r²SCAN+D3(BJ) gives AlCl₂I [C2/m, no. 12] (at the lattice parameters of GaCl₂I) (remark: without LO-TO splitting) a highest phonon wavenumber at q = 0 (without LO–TO splitting) of 550 1/cm.
r2SCAN predicts that TaWMo₂As₄ [Amm2, no. 38] has a mass density of 10.81 g/cm^3, an average nearest-neighbor distance of 2.561 angstrom, a length of lattice vector a of 3.360 angstrom, a b lattice parameter of 6.712 angstrom, a c lattice constant of 11.67 angstrom and an average distance from the As site to its 6 nearest neighbors of 2.568 angstrom.
PBEsol gives InGaPSb [Pmm2, no. 25] (+3% (100) biaxial strain) an elastic strain energy of 17.15 meV atom⁻¹ and a direction-averaged in-plane stress σip (positive for tension) of 3.208 GPa.
r²SCAN+D4 gives Ba₂OBrI [C2/m, no. 12] (at the lattice parameters of Sr₂OBrI) a min. optical phonon freq. at Γ (imag. as negative) of 20.16 1/cm, a relative permittivity εr (electronic contribution, averaged over directions) of 3.486 and a mean long-wavelength refractive index of 1.867.